Simulation summary

* rock-salt titanium monocarbide [Fm-3m]: PW91 density of states within about 0.2 eV of the Fermi energy 0.148 states/eV per atom